DFT results

r2SCAN+DMFT at 600 K with a fixed double counting, paramagnetic, with an assumed rate for phonons gives Fe2 Ga1 Ir1 (F-43m) an electrical resistivity at 600 K from dynamical mean-field theory of 160 μΩ·cm and a S(600 K) from paramagnetic DMFT of -12 μV K⁻¹. r2SCAN+rVV10 predicts that As1 In1 Rh2 (P2<sub>1</sub>/c) has a calculated E<sub>g</sub> of 0.00 eV. r2SCAN+rVV10 predicts that Mg3ZnS4 (Pmn21) has a calculated density of 2.55 g/cm³, a signed distance to the hull of all other phases (positive above) of 48 meV/atom and a cohesive energy per atom of 3.90 eV/atom. r2SCAN meta-GGA predicts that Ti2P (P-62m) has a formation enthalpy of -1.15 eV/atom.